orthorhombic iron diarsenide (FeAs2) (No. 58), (001)-oriented surface, no spin | r2SCAN meta-GGA | surface energy σ 1.58 J m-2
monoclinic Zn4In3GaAs4Te4 (211) (No. 8) | r2SCAN+rVV10 | surface energy σ 0.59 J m-2
monoclinic aluminum(III) oxide (Al2O3) (No. 14), (100)-oriented surface | r2SCAN meta-GGA | surface energy σ 1.58 J m-2; vs measured: Al2O3 (phase not stated): mean surface energy 0.905 J/m² (face)
mu-Ta7Fe6 (01-15) | r2SCAN meta-GGA | surface energy σ 2.99 J m-2
tetragonal hafnium digermanide (HfGe2) (No. 129), (101)-oriented surface | r2SCAN meta-GGA | surface energy σ 0.97 J m-2
Fe2Al (P-3m1), (11-20) surface | r2SCAN meta-GGA | surface energy σ 2.25 J m-2
tetragonal CsNa3Li12Ge4O16 (001) (No. 87), another cut | r2SCAN meta-GGA (remark: may be polar) | surface energy σ 1.67 J m-2
Sc2CI2 (P-3m1), (0001) surface | r2SCAN+rVV10 | surface energy σ 0.15 J m-2
cubic Rh2FeIn (221) (No. 225) | r2SCAN meta-GGA | surface energy σ 1.89 J m-2
monoclinic Ac2MgHfTe6 (110) (No. 14) | r2SCAN+rVV10 | surface energy σ 0.61 J m-2
triclinic GdAgHg7Cd3Te4Se8 (110) (No. 1) | r2SCAN+rVV10 | surface energy σ 0.30 J m-2
monoclinic Cd6Te5S (33-1) (No. 8) | r2SCAN+rVV10 | surface energy σ 0.39 J m-2
low-temperature orthorhombic lanthanum copper oxide (110) | r2SCAN+U+rVV10 (remark: may be polar) | surface energy σ 1.39 J m-2
orthorhombic Zr3TaN2 (221) (No. 63) | r2SCAN meta-GGA | surface energy σ 2.49 J m-2
Cd(OH)F (R3m), (01-12) surface | r2SCAN+rVV10 (remark: may be polar) | surface energy σ 0.70 J m-2
tetragonal La2NiO4 (111) (No. 138) | r2SCAN meta-GGA | surface energy σ 1.06 J m-2